Simulation summary

We ran hybrid DFT (HSE06) on an H atom in an interstitial position near the boundary between orthorhombic Hf<sub>0.5</sub>Zr<sub>0.5</sub>O<sub>2</sub>(100) and amorphous Al<sub>2</sub>O<sub>3</sub> (6.4 Å into the orthorhombic Hf0.5Zr0.5O2 from interface 1, bonded to 1 O at charge +1, bonded to 1 Hf + 2 Zr at charge -1) (remark: one site in one model; a metastable level; the H stays a proton, with its electrons on the stack's own atoms; this method missed its lab check) and found that its E<sub>t</sub> − E<sub>V</sub> (+1/0, o-Hf<sub>0.5</sub>Zr<sub>0.5</sub>O<sub>2</sub>) is 5.15 eV, its ε(+1/0) below the CBM of orthorhombic Hf<sub>0.5</sub>Zr<sub>0.5</sub>O<sub>2</sub> is 0.42 eV, its thermodynamic transition level ε(+1/0) relative to the valence band maximum of amorphous Al<sub>2</sub>O<sub>3</sub> is 4.95 eV, its E<sub>c</sub> − E(+1/0), amorphous Al<sub>2</sub>O<sub>3</sub> is 0.49 eV, its E<sub>t</sub> − E<sub>V</sub> (0/-1, o-Hf<sub>0.5</sub>Zr<sub>0.5</sub>O<sub>2</sub>) is 2.62 eV and its ε(0/-1) below the CBM of orthorhombic Hf<sub>0.5</sub>Zr<sub>0.5</sub>O<sub>2</sub> is 2.95 eV.